{"formula": "Ga₂Se₃ (gallium(III) selenide)", "sg": "#109", "xc": "DFT-HSE06", "calculated band gap [eV]": 2.78, "measured": "Ga2Se3 (β, Cc): band gap 1.98 eV (300 K, indirect, optical absorption)"}
{"formula": "Mo5Nb3", "sg": "P4/mmm", "xc": "DFT-r2SCAN", "bulk resistivity at room temperature [micro-ohm cm]": 4.4}
{"formula": "LaRh₂Pd₄", "sg": "#139", "xc": "MACE-MPA-0 (machine-learned potential)", "E_form [eV/atom]": -0.39}
{"formula": "AuCu", "sg": "#141", "xc": "DFT-r2SCAN", "bulk resistivity at room temperature [micro-ohm cm]": 3.3, "measured": "AuCu (Fm-3m): resistivity 14 μΩ cm (atomically disordered)"}
{"formula": "SrCaO2", "sg": "I41/amd", "xc": "DFT-r2SCAN", "unit-cell parameter a [Å]": 5.000, "lattice parameter c [Å]": 9.926, "density ρ [g/cm3]": 4.274, "average nearest-neighbor distance ⟨d_NN⟩ [Å]": 2.412, "shortest bond length from Sr to its first coordination sphere [Å]": 2.502, "maximum first-shell Sr–neighbour separation r_max [Å]": 2.581}
{"formula": "ordered Sn₀.₂₅Ge₀.₇₅Pb₂", "sg": "#156", "xc": "DFT-PBEsol", "elastic constant C33 [GPa]": 54.77, "elastic constant C44 [GPa]": 12.22, "Voigt-Reuss-Hill Poisson ratio ν_VRH": 0.345, "longitudinal sound speed in the polycrystalline material [km s⁻¹]": 2.604, "transverse acoustic velocity v_T in polycrystalline form [km s⁻¹]": 1.267, "Debye temperature from elastic constants [K]": 128.6}
{"formula": "spinel ZnGa2O4", "sg": "Fd-3m", "case": "-0.5% uniaxial strain along [111]", "xc": "DFT-PBEsol", "strain energy E_s [meV per atom]": 0.224, "applied uniaxial stress (σ > 0 for tension) [GPa]": -1.385}
{"formula": "Mo₂Ag₂Cu", "sg": "#107", "case": "+2.4% uniaxial strain along [001]", "xc": "revTPSS", "density of states within about 0.2 eV of the Fermi energy [states/eV per atom]": 0.708}
{"formula": "Ba₃SnS₄", "sg": "#25", "case": "at 2 GPa", "xc": "PET-OMAD-S (machine-learned potential)", "volume [Å³ per atom]": 27.9}
{"formula": "ZnCdSn₂P₂As₂", "sg": "#5", "case": "+2% uniaxial strain along [001]", "xc": "PET-MAD-S 1.6 (machine-learned potential)", "remark": "without LO-TO splitting", "highest optical phonon frequency at Γ [cm⁻¹]": 320}
{"formula": "PbMgSSe", "sg": "#115", "xc": "MGGAC", "hole effective mass (harmonic mean over directions) [m_0]": 0.563}
{"formula": "LuCuSe₂", "sg": "#62", "xc": "DFT-HSE06", "calculated minimum direct energy gap [eV]": 2.327}
{"formula": "Ta2Nb4MoW5", "sg": "Cm", "xc": "DFT-HSE06", "calculated band gap [eV]": 0.00}
{"formula": "RbLi₂P", "sg": "#166", "xc": "DFT-PBEsol", "E_form [eV/atom]": -0.53}
{"formula": "BaGaAlSe4", "sg": "P4/nbm", "case": "-0.75% biaxial strain in the (001) plane", "xc": "rev-vdW-DF2", "volume [Å³ per atom]": 29.2}
{"formula": "HfSi₂GeO₈", "sg": "#35", "xc": "SevenNet-l3i5 (machine-learned potential)", "E_form [eV/atom]": -2.47}